With r2SCAN, we obtain for Be2CuInTe4 (beryllium copper indium telluride) [I-42m, tetragonal] a lowest optical phonon frequency at Γ (imaginary shown as negative) of 71.70 1/cm, a mean high-frequency relative permittivity of 8.617 and a long-wavelength refractive index n_∞ averaged over polarisation directions of 2.936.
Calculations on La2Au [R-3m] with vdW-DF3-opt2 yield a formation enthalpy of -0.37 eV/atom.